Calculated properties

KAuH2 [Immm] by DFT (PBEsol) => electron band mass 0.34 m_e
akimotoite (MgSiO3) [R-3], +6.75% shear strain between [11-20] and [0001] by WC => calculated smallest direct gap 6.237 eV; vs experiment: unstrained MgSiO3 (enstatite, Pbca): band gap 8.8 eV (300 K, normal-incidence specular reflectance)
α-PtO2 [P-3m1] by PET-MAD-S 1.6+D3(BJ) (machine-learned potential) => lowest zone-centre optic mode frequency (negative when imaginary) 496.6 cm⁻¹
ordered Rb2Se0.5Te0.5 [R-3m], -3.6% (11-20) biaxial strain, out-of-plane dimension fixed by hybrid DFT (HSE06) => calculated smallest direct gap 2.820 eV, E(ε) − E(0) 12.96 meV/atom, average in-plane stress (tensile positive) -1.302 GPa
HfCu2 [P6/mmm] by DFT (PBEsol) => density of states N(E) averaged over approximately EF ± 0.2 eV 0.478 states/eV per atom, mean magnitude of the group velocity on the Fermi surface 4.549 10⁵ m/s
Cu6Si2N [Fm-3m] by PET-OMAD-S (machine-learned potential) => Hill-averaged shear modulus GH 36.62 GPa, polycrystalline Young's modulus (Hill) 101.6 GPa, C11 226.6 GPa, C12 111.6 GPa, C44 26.84 GPa, VRH Poisson's ratio 0.387
AgBiO3 [C2/m] by DFT (PBEsol) (remark: without LO-TO splitting) => highest optical phonon frequency at Γ 510 cm⁻¹
ZrAlSb2 [Amm2] by PET-OMat-S (machine-learned potential) => incompressibility 76 GPa
RhPdZnAl [P4mm], in the unit cell of RhPdZnGa by DFT (PBEsol) => phonon-limited basal-plane resistivity at 300 K 7.005 micro-ohm cm, phonon-induced electrical resistivity in the c direction at 300 K 9.703 micro-ohm cm, total EPC strength λ 0.196, mean free path of electrons at 300 K 23.22 nm
MnPt2Ni2 [C2/m] by DFT (r2SCAN) (remark: not the ground state) => density of states N(E) averaged over approximately EF ± 0.2 eV 0.733 states/eV per atom, spin polarisation of the electronic states near the Fermi level -53.68 %, maximum atom-resolved spin moment 3.950 Bohr magnetons
La2O3 [R-3] by hybrid DFT (HSE06) => calculated energy gap 5.0 eV; vs experiment: La2O3 (P-3m1): band gap 6.0 eV (indirect, approximate)
Mg4RhPd2Au [R-3m], ε_[0001] = +2%, uniaxial by DFT (r2SCAN) => strain averaged over the two transverse directions -0.473 %
Cu4Sb [I4/m] by DFT (PBEsol) => V/N 14 Å³/atom
ordered Al1.5In0.5S3 [R3] by GW (G₀W₀@HSE06) => calculated energy gap 3.5 eV
Ca4OS3 [Pmn21] by hybrid DFT (HSE06) (remark: without LO-TO splitting) => highest optical phonon frequency at Γ 378 cm⁻¹
SrGaAlS4 [P4/nbm] by DFT (r2SCAN) => static dielectric constant κ 8
RbCdYBr5Cl [P1] by DFT (PBEsol) => V/N 36 Å³/atom
CaCu2Sn2 [C2/m] by PET-MAD-S 1.6 (machine-learned potential) => V/N 21 Å³/atom
InAl2PAs2 [Imm2] by DFT (LDA) => V/N 23 Å³/atom
LiAlI4 [I-4] by N12 (remark: doubtful: it relaxed to a cell whose proportions differ from the given one's by over 8%) => V/N 47 Å³/atom
VClBr3 [Pmn21], at 2 GPa by r2SCAN+D3(BJ) => maximum distance from V to its first-shell neighbors 2.270 angstrom, volume change -14.11 %
ordered Mg0.5Zn0.5O [P-6m2], +2% isotropic strain within the (10-10) plane by DFT (PBEsol) => calculated energy gap 1.2 eV; vs experiment: Mg0.5Zn0.5O (alloy): band gap 4.5 eV (film, metastable solid solution)
LiC2O2 [C2/m], +2% biaxial strain in the (010) plane, other dimensions held by DFT (r2SCAN) => E(ε) − E(0) 3.230 meV/atom, average in-plane stress (tensile positive) 2.261 GPa
tetragonal Fe2B [I4/mcm], at 16 GPa by DFT (r2SCAN) => volume change -5.787 %